DFT results

| formula | space group | system | method | remark | result |
|---|---|---|---|---|---|
| monoclinic HfO2 | P21/c | Ag on Hf's site, charge +2, spin 1/2, about C1 symmetry, nucleus: Ag with 6 O at 1.95 to 2.10 Å, part of the defect, 2.84 Å from the atom with the most spin | DD-PBE0 on HSE06 geometries | - | net unpaired spin inside the atomic Voronoi polyhedron -0.002 electrons |
| 4H-silicon carbide | No. 186 | aluminum–silicon defect pair ($\mathrm{Al_{Si}}$–$\mathrm{Si_{C}}$), 4H polytype, charge 0, spin 1/2, on the quasi-cubic site of C and the quasi-cubic site of Si, about C3v symmetry, nucleus: Si with 4 C at 1.87 to 1.92 Å, 4.73 Å from the atom with the most spin, mean of 3 alike | r2SCAN on HSE06 geometries | - | net unpaired spin inside the atomic Voronoi polyhedron 0.014 electrons |
| ordered Hf$_{0.5}$Zr$_{0.5}$O$_{2}$ | No. 7 | strontium–tantalum defect pair ($\mathrm{Sr_{Hf}}$–$\mathrm{Ta_{Hf}}$), polar orthorhombic phase, Hf and Zr in alternate (001) planes, charge 0, spin 1/2, about C1 symmetry, nucleus: Sr with 8 O at 2.32 to 3.05 Å, part of the defect, 2.33 Å from the atom with the most spin | PBEsol on HSE06 geometries | this charge is never the stable one | net unpaired spin inside the atomic Voronoi polyhedron 0.021 electrons |
| silicon-I | - | interstitial chlorine ($\mathrm{Cl_{i}}$), charge 0, spin 1/2, about C2 symmetry, nucleus: Si with 4 Si at 2.35 to 2.36 Å, 4.46 Å from the atom with the most spin, mean of 2 alike | r2SCAN on HSE06 geometries | the cell is far too small for this state; sensitive to the k-mesh | net unpaired spin inside the atomic Voronoi polyhedron 0.005 electrons |
| cubic indium phosphide | No. 216 | antisite indium on the phosphorus sublattice ($\mathrm{In_{P}}$), charge +3, spin 1/2, about Cs symmetry, nucleus: P with 4 In at 2.54 to 2.56 Å, 7.39 Å from the atom with the most spin, mean of 2 alike | HSE | this charge is never the stable one | net unpaired spin inside the atomic Voronoi polyhedron 0.016 electrons; N$_{s}$↑ − N$_{s}$↓ in the atom's PAW sphere 0.001 electrons; integrated p spin density inside the atomic PAW sphere 0.009 electrons |
| monoclinic ZrO2 | P21/c | Cl on O's site next to interstitial O, charge -2, spin 1/2, on the O site with 3 Zr at a mean 2.09 Å, about C1 symmetry, nucleus: Zr with 7 O at 2.06 to 2.28 Å, 3.15 Å from the atom with the most spin | HSE | - | net unpaired spin inside the atomic Voronoi polyhedron 0.151 electrons; N$_{s}$↑ − N$_{s}$↓ in the atom's PAW sphere 0.011 electrons; integrated p spin density inside the atomic PAW sphere 0.001 electrons; N$_{d}$↑ − N$_{d}$↓ in the atom's PAW sphere 0.106 electrons; f-orbital spin population in the atom's PAW sphere 0.001 electrons |
| diamond-cubic Ge | Fd-3m | interstitial Ti, at the measured lattice, charge +1, spin 3/2, about Td symmetry, nucleus: Ti with 10 Ge at 2.57 to 2.88 Å, part of the defect and with the most spin | PBEsol on HSE06 geometries | - | net unpaired spin inside the atomic Voronoi polyhedron 1.480 electrons |